First-principles data

With PET-MAD-S 1.6 (machine-learned potential), we obtain for Si substituting for As in Pa3As4 (space group I-43d) (1 in 16) a substitution energy of 1.5 eV.
Calculations on the (100) surface of KGeNO (space group Pca21) (5.7 Å thick film) with LDA (remark: doubtful: it includes the strain energy of another functional's geometry) yield an E_surf of 1.0 J/m².
Calculations on the (11-20) surface of hcp Au (space group P63/mmc) (4.3 Å film) with HSE03 (remark: doubtful) yield a DOS within ~0.2 eV of EF of 0.284 states/eV per atom.
Calculations on neutral O in an interstitial position (O_i) in Ta2W2VC5 (space group I4/mmm) (calculated in a cell of 50 atoms) with r²SCAN (remark: doubtful: the cells may differ in a second way, such as a distortion that only some of them made, so their differences needn't come from the stated change) yield a DOS within ~0.4 eV of EF of 0.408 states/eV per atom.
With GGA-PBEsol, we obtain for the (110) surface of Pt2Ni3Al5 (space group P4/mmm) (8.3 Å film) a DOS within ~0.2 eV of EF of 0.457 states/eV per atom.
With PET-OMat-S (machine-learned potential), we obtain for SrMgAgAl2 (space group Imm2) a lowest zone-center optical phonon frequency (negative if imaginary) of 88.54 cm^-1.
Calculations on TiCu2 (space group P6/mmm) with LDA yield a DOS within ~0.4 eV of EF of 0.722 states/eV per atom.
Calculations on HfCr3C2N2 (space group P-1) with r²SCAN yield a mean atomic volume of 9 Å³ per atom.
With r2SCAN+rVV10, we obtain for a Ge atom occupying a Zn lattice site (Ge_Zn) in Cu2ZnSnS4 (space group I-4) (substituted fraction x = 1/4) a substitution energy of 2.6 eV.
With HISS, we obtain for the (110) surface of Rb2Ni3S4 (space group Fmmm) (10.0 Å film) (remark: doubtful: a missing or small moment may come from starting with too little spin, or none) a theoretical E_gap of 0.0 eV.
With GGA-PBEsol, we obtain for Co3NiAg2Al6 (space group I4mm) a mean atomic volume of 13 Å³ per atom.
Calculations on a neutral vacant In site (Va_In) (site 3 of 3) in In6AlSb7 (space group Imm2) (28-atom cell, chemical potentials of the pure elements) with LDA (remark: doubtful: it includes the strain energy of another functional's geometry) yield a formation energy E_f of 2.8 eV.